Calculated properties

TiF₂ in P-31m / r²SCAN+U / formation energy: -3.25 eV/atom